## BaMg2Sb2 (P-3m1)
HSE06 results
theoretical band gap: 1.36 eV

## Li5BiO (P21/c)
r2SCAN results
theoretical band gap: 0.89 eV

## Cu<sub>2</sub>P<sub>4</sub>S<sub>11</sub> (C2)
r2SCAN results
theoretical band gap: 1.59 eV

## SrMoO<sub>3</sub> (strontium molybdate(IV)) (Imma)
r2SCAN results
theoretical band gap: 0.00 eV